Computed values

[vdW-DF2] ordered Rb0.5K0.5MgF3 in Fm-3m: ΔHf = -3.7 eV atom⁻¹
[LDA] RbCuVN2 (rubidium copper vanadium nitride) in P-4m2 (remark: doubtful: it includes the strain energy of another functional's geometry): ΔHf = -0.5 eV atom⁻¹
[vdW-DF2] Zr2SnPtS8 in C2/m, -1.2% biaxial strain in the (100) plane: calculated smallest valence-to-conduction band gap at the same k-point = 0.619 eV
[r2SCAN] SnSi2 (tin silicide) in I4/mmm: cell volume per atom = 20 Å^3/atom
[PBEsol] ordered SrZr0.5Ti0.5O3 in Pmm2: ΔHf = -3.3 eV atom⁻¹
[PBE] Sc2VIr5C2 (scandium vanadium iridium carbide) in P4/mbm: largest on-site spin moment = 0.000 μB
[PBEsol] Ba2PbSnO6 (barium lead tin oxide) in P4/mmm: cell volume per atom = 15 Å^3/atom
[PBEsol+D3] PbHgI4 in P3m1: ΔHf = -0.9 eV atom⁻¹
[PET-OMat-S (machine-learned potential)] InGaGe (indium gallium germanide) in P6_3/mmc (remark: doubtful: it relaxed to a cell whose proportions differ from the given one's by over 8%): bulk modulus = 37 GPa
[PBEsol] intermetallic BaHfNi4Al6 in P6/mmm, +1.2% biaxial strain in the (0001) plane: calculated energy gap = 0.0 eV
[PBEsol] TaNb2VO10 (tantalum niobium vanadium oxide) in P-4, -2.4% biaxial strain in the (001) plane: unit cell dimension a = 6.673 angstrom, cell length c = 4.106 angstrom, ρ = 5.247 g/cm³, average distance from each atom to its closest neighbor = 1.772 angstrom, min. V–1NN distance = 1.714 angstrom, largest V–ligand distance in the first coordination shell = 1.714 angstrom
[PBE] Pt6GeSi2 in P-62m, +1% biaxial strain in the (0001) plane (remark: doubtful): strain energy per atom = 0.949 meV atom⁻¹
[MS2] ordered Sn0.5Si1.5GeC in Pm, at 20 GPa: electronic density of states near the Fermi level (within about 0.2 eV) = 0.181 states/eV per atom
[CHGNet 0.3.0 (machine-learned potential)] Li2VNbO6 (lithium vanadium niobium oxide) in R3: bulk modulus = 79 GPa
[PBEsol] Ag3PO3 in R3c: ρ = 7.232 g/cm³, average distance from each atom to its closest neighbor = 1.910 angstrom, unit cell dimension a = 7.958 angstrom, cell length c = 10.11 angstrom, average nearest-neighbor distance at the 3-coordinate P site = 1.581 angstrom
[r2SCAN] Pb3HfTi2O9 (lead hafnium titanium oxide) in Pmm2: ΔHf = -2.6 eV atom⁻¹